Calculated properties

When AgV2O5 [C2/m, No. 12] is calculated with r2SCAN+U (remark: the magnetic order is undecided), the largest atomic moment is 0.62 μB.
When SrCoGe [I41md, No. 109] is calculated with r2SCAN, the largest atomic moment is 1.69 μB, the magnetisation is 0.00 T, the size of the spin polarisation at Fermi level is 0.00 % and the lead of parallel spins over the best other order is -61 meV per magnetic atom.
We ran r2SCAN+rVV10 on FeGa2Te5 [Pmn21, No. 31] and found that its largest atomic moment is 3.23 μB, its magnetisation is 0.00 T, its size of the spin polarisation at Fermi level is 0.00 % and its lead of parallel spins over the best other order is -130 meV per magnetic atom.
We ran r2SCAN on Cr2SeS [P-6m2, No. 187] (remark: the magnetic order is undecided) and found that its largest atomic moment is 3.41 μB, its magnetisation is 0.00 T and its size of the spin polarisation at Fermi level is 0.00 %.
When LiFe3Ni3SiP3 [Amm2, No. 38] is calculated with r2SCAN, the largest atomic moment is 2.44 μB, the magnetisation is 0.00 T, the size of the spin polarisation at Fermi level is 0.00 % and the lead of parallel spins over the best other order is -61 meV per magnetic atom.
When Ba3Fe2Sc2As2O5 [I4/mmm] is calculated with r2SCAN, the largest atomic moment is 2.99 μB, the magnetisation is 0.00 T and the lead of parallel spins over the best other order is -334.8 meV per magnetic atom.
When Y2NiSnSe6 [P21/c, No. 14] is calculated with r2SCAN+rVV10, the largest atomic moment is 1.36 μB, the magnetisation is 0.00 T and the lead of parallel spins over the best other order is -15 meV per magnetic atom.
When SrCa2LaNiFeNb2O12 [Cc] is calculated with r2SCAN, the largest atomic moment is 3.75 μB, the magnetisation is 0.00 T and the lead of parallel spins over the best other order is -117 meV per magnetic atom.
When Nb3MnC [Cmcm, No. 63] is calculated with r2SCAN, the largest atomic moment is 2.85 μB, the magnetisation is 0.00 T, the size of the spin polarisation at Fermi level is 0.00 % and the lead of parallel spins over the best other order is -146 meV per magnetic atom.
We ran r2SCAN+rVV10 on MgCoTe3 [P21] (remark: the magnetic order is undecided) and found that its largest atomic moment is 1.33 μB, its magnetisation is 0.10 T, its size of the spin polarisation at Fermi level is 97 % and its lead of parallel spins over the best other order is 0.0 meV per magnetic atom.
When Al3MoSi2O10 [Pm, No. 6] is calculated with r2SCAN, the largest atomic moment is 1.17 μB, the magnetisation is 0.00 T and the lead of parallel spins over the best other order is -200 meV per magnetic atom.
We ran r2SCAN on La3Ag3Al2 [P-62m, No. 189] and found that its largest atomic moment is 0.14 μB, its magnetisation is 0.08 T, its size of the spin polarisation at Fermi level is 15 % and its lead of parallel spins over the best other order is 7 meV per magnetic atom.
When Ba2PaVO6 [Fm-3m, No. 225] is calculated with HSE06, the largest atomic moment is 1.52 μB, the magnetisation is 0.00 T and the lead of parallel spins over the best other order is -10 meV per magnetic atom.
When MnTaNb2S6 [Cmc21, No. 36] is calculated with r2SCAN+rVV10, the largest atomic moment is 4.02 μB, the magnetisation is 0.00 T, the size of the spin polarisation at Fermi level is 0.00 % and the lead of parallel spins over the best other order is -6 meV per magnetic atom.
When NbMn4Rh3 [P-6m2, No. 187] is calculated with r2SCAN, the largest atomic moment is 3.85 μB, the magnetisation is 0.69 T, the size of the spin polarisation at Fermi level is 27 % and the lead of parallel spins over the best other order is -176 meV per magnetic atom.
When Cu2RuO5 [P2/m, No. 10] is calculated with r2SCAN, the largest atomic moment is 0.72 μB, the magnetisation is 0.00 T and the size of the spin polarisation at Fermi level is 0.00 %.